Computed values

Calculations on a (100)-oriented ZrGeO₄ surface in I4̄m2, #119 (5.8 Å thick) with DFT (PBEsol) yield an ionization potential of 6.41 eV.
Calculations on a two-dimensional (2D) nanosheet of WSe₂ with DFT (LDA) yield an electron affinity of 3.79 eV.